Relaxed structures from a DFT study of these cases:
- Ga in place of one Ti atom 0.2 Å below the Si/Ti-terminated Ti5Si3(0001) surface
- Ga in place of one Ti atom 1.1 Å below the Si/Ti-terminated Ti5Si3(0001) surface
- Ga in place of one Ti atom 3.8 Å below the Si/Ti-terminated Ti5Si3(0001) surface
- Ga in place of one Ti atom 5.1 Å below the Si/Ti-terminated Ti5Si3(0001) surface

They can include metastable forms, forms that only their symmetry keeps from distorting, and reference structures, such as a clean host or a free molecule. Many lattices were held, and may come from another functional. Learned potentials proposed many of the starting structures, and made any amorphous part.

A slab (1 Ga, 18 Si and 27 Ti atoms), relaxed in rev-vdW-DF2 with the first 16 atoms held:
46
Lattice="7.4436 0 0 -3.7218 6.4463 0 0 0 26.3" pbc="T T F"
Si 2.915 0 5.5
Ti 5.585 0 5.5
Ti 0.929 1.609 5.5
Si -1.458 2.524 5.5
Si 2.264 3.922 5.5
Ti -2.793 4.837 5.5
Ti 3.722 2.149 6.776
Ti 0 4.298 6.776
Ti 1.858 0 8.052
Si 4.529 0 8.052
Ti -0.929 1.609 8.052
Si 1.458 2.524 8.052
Si -2.264 3.922 8.052
Ti 2.793 4.837 8.052
Ti 3.722 2.149 9.328
Ti 0 4.298 9.328
Si 2.92 0 10.592
Ti 5.594 0 10.624
Ti 0.92 1.598 10.597
Si -1.462 2.532 10.609
Si 2.26 3.914 10.609
Ti 4.642 4.848 10.597
Ti 3.724 2.141 11.877
Ti 0.002 4.306 11.877
Ti 1.835 0 13.117
Si 1.457 2.527 13.13
Si 5.178 3.92 13.13
Si 4.502 0 13.202
Ti 6.511 1.601 13.166
Ti 2.79 4.846 13.166
Ti 3.722 2.186 14.452
Ti 0 4.26 14.452
Si 2.936 0 15.584
Ti 0.89 1.604 15.621
Ti 4.612 4.843 15.622
Ti 5.592 0 15.71
Si -1.489 2.578 15.796
Si 2.233 3.868 15.796
Ti 3.741 1.979 17.165
Ti 0.02 4.468 17.165
Ga 1.563 0 18.029
Ti -0.778 1.537 18.086
Si 1.534 2.68 18.118
Si 5.256 3.767 18.118
Ti 2.943 4.91 18.086
Si 4.737 0 18.4

A slab (1 Ga, 18 Si and 27 Ti atoms), relaxed in rev-vdW-DF2 with the first 16 atoms held:
46
Lattice="7.4436 0 0 -3.7218 6.4463 0 0 0 26.3" pbc="T T F"
Si 2.915 0 5.5
Ti 5.585 0 5.5
Ti 0.929 1.609 5.5
Si -1.458 2.524 5.5
Si 2.264 3.922 5.5
Ti -2.793 4.837 5.5
Ti 3.722 2.149 6.776
Ti 0 4.298 6.776
Ti 1.858 0 8.052
Si 4.529 0 8.052
Ti -0.929 1.609 8.052
Si 1.458 2.524 8.052
Si -2.264 3.922 8.052
Ti 2.793 4.837 8.052
Ti 3.722 2.149 9.328
Ti 0 4.298 9.328
Ti 5.6 0.002 10.6
Ti 0.923 1.595 10.6
Si -1.457 2.537 10.605
Si 2.253 3.916 10.605
Ti 4.642 4.849 10.6
Si -0.797 6.44 10.605
Ti 3.722 2.149 11.863
Ti 0 4.298 11.893
Si 1.447 2.541 13.146
Si -2.245 3.922 13.146
Si 0.797 6.429 13.147
Ti 1.842 0.008 13.152
Ti 6.515 1.592 13.152
Ti 2.808 4.846 13.152
Ti 3.722 2.149 14.389
Ti 0 4.297 14.54
Si 2.932 0.047 15.661
Ti 0.911 1.597 15.677
Si 5.936 2.516 15.661
Si 2.296 3.883 15.661
Ti -2.794 4.858 15.677
Ti 1.883 6.437 15.677
Ti 3.721 2.149 17.113
Ga -0.001 4.298 17.563
Ti 1.827 0.005 18.038
Ti 6.524 1.58 18.038
Ti 2.812 4.861 18.038
Si 4.544 0.067 18.311
Si 1.508 2.477 18.311
Si 5.113 3.901 18.312

A slab (1 Ga, 18 Si and 27 Ti atoms), relaxed in rev-vdW-DF2 with the first 16 atoms held:
46
Lattice="7.4436 0 0 -3.7218 6.4463 0 0 0 26.3" pbc="T T F"
Si 2.915 0 5.5
Ti 5.585 0 5.5
Ti 0.929 1.609 5.5
Si -1.458 2.524 5.5
Si 2.264 3.922 5.5
Ti -2.793 4.837 5.5
Ti 3.722 2.149 6.776
Ti 0 4.298 6.776
Ti 1.858 0 8.052
Si 4.529 0 8.052
Ti -0.929 1.609 8.052
Si 1.458 2.524 8.052
Si -2.264 3.922 8.052
Ti 2.793 4.837 8.052
Ti 3.722 2.149 9.328
Ti 0 4.298 9.328
Ti 5.604 0.004 10.605
Ti 0.924 1.592 10.605
Si -1.452 2.539 10.6
Si 2.249 3.92 10.6
Ti 4.638 4.85 10.605
Si -0.797 6.434 10.6
Ti 3.722 2.149 11.851
Ti 0 4.297 11.915
Si 4.53 0.034 13.126
Si 1.487 2.505 13.126
Si 5.149 3.906 13.127
Ti -0.922 1.6 13.155
Ti 2.797 4.847 13.156
Ti -1.875 6.444 13.156
Ti 3.722 2.148 14.427
Ga 0.001 4.297 14.484
Si 2.949 0.047 15.711
Ti 0.906 1.568 15.69
Si 5.928 2.529 15.711
Si 2.289 3.867 15.712
Ti -2.816 4.876 15.691
Ti 1.91 6.446 15.691
Ti 0 4.296 17.118
Ti 3.722 2.147 17.192
Ti 1.875 0.005 18.059
Ti 6.502 1.618 18.058
Ti 2.79 4.818 18.059
Si 1.427 2.501 18.282
Si -2.268 3.958 18.283
Si 0.842 6.43 18.282

A slab (1 Ga, 18 Si and 27 Ti atoms), relaxed in rev-vdW-DF2 with the first 16 atoms held:
46
Lattice="7.4436 0 0 -3.7218 6.4463 0 0 0 26.3" pbc="T T F"
Si 2.915 0 5.5
Ti 5.585 0 5.5
Ti 0.929 1.609 5.5
Si -1.458 2.524 5.5
Si 2.264 3.922 5.5
Ti -2.793 4.837 5.5
Ti 3.722 2.149 6.776
Ti 0 4.298 6.776
Ti 1.858 0 8.052
Si 4.529 0 8.052
Ti -0.929 1.609 8.052
Si 1.458 2.524 8.052
Si -2.264 3.922 8.052
Ti 2.793 4.837 8.052
Ti 3.722 2.149 9.328
Ti 0 4.298 9.328
Si 2.95 0 10.539
Ti 5.573 0 10.589
Ti 0.932 1.592 10.602
Si -1.456 2.524 10.603
Si 2.266 3.922 10.603
Ti -2.79 4.854 10.602
Ti 3.734 2.147 11.873
Ti 0.012 4.299 11.873
Ga 1.669 0.001 13.138
Si 4.575 0 13.108
Ti -0.875 1.57 13.156
Si 1.493 2.622 13.193
Si 5.215 3.825 13.195
Ti 2.846 4.876 13.156
Ti 3.724 2.078 14.449
Ti 0.003 4.368 14.449
Ti 5.615 0 15.643
Ti 0.941 1.573 15.727
Si -1.453 2.548 15.668
Si 2.269 3.898 15.669
Ti -2.782 4.873 15.728
Si 3.015 0 15.89
Ti 3.741 2.219 17.153
Ti 0.017 4.228 17.153
Ti -0.909 1.602 18.056
Ti 2.812 4.843 18.057
Ti 1.894 0 18.183
Si 4.542 0 18.18
Si 1.462 2.487 18.325
Si -2.26 3.96 18.328
